When CoPt2Rh12 (I4/m) is calculated with HSE12s (remark: doubtful: it includes the strain energy of another functional's geometry), the enthalpy of mixing ΔH_mix from the I4/m end members PtRh4 and CoRh4 is -92.36 meV per atom.